Calculated properties

Crystal & Space group & Functional & Remark & Result \\
\hline
LaCuO$_2$ & #194 & SevenNet-0 (machine-learned potential) & - & elastic constant C44 10.92 GPa; Poisson's ratio (Hill average) 0.387 \\
TiV$_4$Mo$_3$ & #123 & PET-OMat-S (machine-learned potential) & - & elastic constant C44 14.88 GPa; Poisson's ratio (Hill average) 0.428 \\
Ba$_2$ScBiO$_6$ & #148 & hybrid DFT (HSE06) & doubtful: the cell is unstable against strain in DFT & elastic constant C44 89.16 GPa; Poisson's ratio (Hill average) 0.238; longitudinal speed of sound in a polycrystal 6.021 km/s; transverse speed of sound in a polycrystal 3.531 km/s; elastic Debye temperature 477.1 K \\
Sc$_3$Pb & #194 & PET-OMat-S (machine-learned potential) & - & elastic constant C44 38.07 GPa; Poisson's ratio (Hill average) 0.258; longitudinal speed of sound in a polycrystal 4.104 km/s; transverse speed of sound in a polycrystal 2.344 km/s; elastic Debye temperature 269.6 K \\
NiCu$_2$Al & #139 & MACE-MPA-0 (machine-learned potential) & - & elastic constant C44 87.25 GPa; Poisson's ratio (Hill average) 0.346 \\
Ti3Al2 & R-3m & PET-OMat-S (machine-learned potential) & - & elastic constant C44 59.81 GPa; Poisson's ratio (Hill average) 0.325; longitudinal speed of sound in a polycrystal 6.552 km/s; transverse speed of sound in a polycrystal 3.333 km/s; elastic Debye temperature 436.3 K \\
Y$_3$CuZn$_2$Al$_3$ & #189 & PET-OMAD-S (machine-learned potential) & - & elastic constant C44 67.51 GPa; Poisson's ratio (Hill average) 0.240; longitudinal speed of sound in a polycrystal 5.124 km/s; transverse speed of sound in a polycrystal 2.996 km/s; elastic Debye temperature 369.2 K \\
Na$_2$Cs & #194 & PET-OMAD-S (machine-learned potential) & - & elastic constant C44 1.85 GPa; Poisson's ratio (Hill average) 0.272; longitudinal speed of sound in a polycrystal 1.980 km/s; transverse speed of sound in a polycrystal 1.108 km/s; elastic Debye temperature 97.26 K \\